Compound; Symmetry; Method; Formation enthalpy [eV per atom]; measured
scheelite-type CaSeO4; -; r²SCAN; -1.81; CaSeO4 (phase not stated): formation enthalpy = -265.25 kcal/mol (298 K)
rhombohedral TaTeS; R3m, rhombohedral; rev-vdW-DF2; -0.70; -